First-principles data

crystal, symmetry, case, theory, result
BiAg5Sc6, "C2/m, #12", -, r2SCAN, a 8.449 angstrom; lattice parameter b 14.79 angstrom; unit cell dimension c 4.887 angstrom
Cd2OSe, "I-42d, #122", "Ag_Cd, 1 in 16", r2SCAN, a 5.612 angstrom; unit cell dimension c 10.92 angstrom; average distance from the impurity site to the 2 nearest atoms 2.312 angstrom; change in cell volume per atom -0.269 %
InNb3, "P4/mmm, #123", -, r2SCAN, a 3.434 angstrom; unit cell dimension c 6.393 angstrom
CdLaPd2, R-3m, -, PBEsol, a 4.619 angstrom; unit cell dimension c 13.86 angstrom; theoretical density 9.032 g cm⁻³; average nearest-neighbour interatomic distance 2.798 angstrom; average bond length from La to its 14 closest atoms 3.281 angstrom